LaY₂Ag (P4/mmm, tetragonal) by r2SCAN meta-GGA => interstitial electron count per f.u. 0.13
full-Heusler Fe₂TiSi by HSE06 + spin-orbit coupling => intrinsic Seebeck coefficient at 900 K with DOS scattering 888 μV K⁻¹
La₂CoAg (Amm2, orthorhombic) by r²SCAN + spin-orbit coupling => anisotropy constant K 0.37 MJ/m³, magnetic anisotropy energy (MAE) 0.24 meV per magnetic atom
CsSnPS₄ (Pnma, orthorhombic) by r²SCAN + spin-orbit coupling => intrinsic Seebeck coefficient at 900 K with DOS scattering -9 μV K⁻¹
Fe₂NiB₂ (P4/mbm, tetragonal) by r²SCAN + spin-orbit coupling => orbital moment of Fe for c-axis magnetisation 0.043 μ_B, orbital moment of Ni for c-axis magnetisation 0.028 μ_B, orbital moment of B for c-axis magnetisation -0.001 μ_B, mL(Fe) with spins along the a direction 0.033 μ_B, mL(B) with spins along the a direction -0.002 μ_B
CrCo₂Ir (Ama2, orthorhombic) by r2SCAN meta-GGA => Vzz(Ir) -10.4 ×10²¹ V/m², EFG asymmetry parameter η at the Ir site 0.71
Zn₂SeS (R3m, rhombohedral), Mn_Zn center, site 3a at 0 0 0, in the growth that favours it most by r²SCAN with HSE06 band edges => formation energy E_f of the defect with charge +2 for a Fermi level at the top of the valence band 1.04 eV, formation energy E_f of the defect with charge +1 for a Fermi level at the top of the valence band 0.38 eV, formation energy E_f of the defect with charge 0 for a Fermi level at the top of the valence band 0.27 eV
Y3Mg2CrS8 (R-3m) by r²SCAN + spin-orbit coupling => m_orb(Cr) for M ∥ [−0.09 0.09 1] -0.020 μ_B, orbital moment μL of Cr with magnetisation parallel to [110] -0.019 μ_B
Mg₃Pt₂Au (P4/mmm, tetragonal), Au-197 Moessbauer spectrometry by r2SCAN meta-GGA => quadrupole splitting ΔEQ of Au 0.95 mm/s, Vzz(Au) 9.00 ×10²¹ V/m², EFG asymmetry parameter η at the Au site 0.00
CdIn₄As₄Se (R3m, rhombohedral), V_As center, site 3a at 0 0 0.05 by HSE06 hybrid DFT (remark: further charges may be stable) => E(+3/+1) - E_VBM 0.21 eV, E_CBM - E(+3/+1) 0.23 eV, E(+1/0) - E_VBM 0.43 eV, E_CBM - E(+1/0) 0.00 eV
CrPd₄Cu (P4/mmm, tetragonal) by r²SCAN + spin-orbit coupling => orbital moment of Cr for c-axis magnetisation 0.005 μ_B, mL(Cr) with spins along the a direction 0.018 μ_B
MgSe₂O₇ (P1̄, triclinic), at 300 K by r2SCAN meta-GGA => frequency at which the normalised accumulated lattice thermal conductivity for 100 nm crystallites reaches 90% 260 cm^-1
LaGaOSe2 (Pca21) by r2SCAN meta-GGA => polaron mass for holes 1.3 m_e
pyrite-type ruthenium diselenide, on the r2SCAN structure by G0W0 from HSE06 => calculated lowest direct bandgap 1.24 eV
Ca₂FeIr₃Ga₄ (P4̄m2, tetragonal) by r2SCAN meta-GGA => Vzz(Fe) -0.05 ×10²¹ V/m²
PrAuGe (P63mc) by r2SCAN meta-GGA => Vzz(Au) 38.1 ×10²¹ V/m², EFG asymmetry parameter η at the Au site 0.00, absolute value of eQV_zz/h at the gold nucleus 504 MHz, maximum gold nuclear quadrupole resonance (NQR) frequency 252 MHz
β-silicon triboride, Ga_Si center, site 8h at 0 0.15 0.0 by HSE06 hybrid DFT => E(+1/0) - E_VBM 0.25 eV, E_CBM - E(+1/0) 1.93 eV, E(0/−1) - E_VBM 0.91 eV, E_CBM - E(0/−1) 1.26 eV
CuMgZn2S4 (I-42m) by HSE06 hybrid DFT => size of the largest magnetic moment inside any copper atomic sphere 0.58 μ_B
MgZn₇O₈ (P3m1, trigonal), Hᵢ center, in the growth that favours it most by r²SCAN with HSE06 band edges => E_form (EF at midgap) 0.41 eV
a-Al₀.₈Er₀.₂O₁.₀₉N₀.₂₇ on top of Si₃Ge by r2SCAN meta-GGA (remark: a learned potential made the glass; this method failed its lab check) => volumetric mass density of the gate dielectric 4.472 g/cm3, electronic dielectric constant of the gate insulator 3.301
PuAuBi₂ (P4/nmm, tetragonal) by r²SCAN+rVV10 => Vzz(Au) -6.66 ×10²¹ V/m², EFG asymmetry parameter η at the Au site 0.00, absolute value of eQV_zz/h at the gold nucleus 88.1 MHz, maximum gold nuclear quadrupole resonance (NQR) frequency 44.0 MHz
Ba2CaBi2 (Cmc21) by HSE06 + spin-orbit coupling => intrinsic Seebeck coefficient at 600 K with DOS scattering -669 μV K⁻¹, intrinsic Seebeck coefficient at 900 K with DOS scattering -481 μV K⁻¹
BiInO₃ (100)/Ge (110) stack by r²SCAN+rVV10 with HSE06 band edges => conduction band offset (BiInO₃ relative to Ge) 0.56 eV
Ba₃O₂Cl (C2/m, monoclinic) by HSE06 hybrid DFT => calculated lowest direct bandgap 0.81 eV